Calculations on LaSH (P-6m2) with HSEsol yield a calculated band gap of 2.70 eV. Calculations on MnMoNbV (P4_2/mmc) with DFT-PBEsol yield a formation energy of -0.10 eV per atom.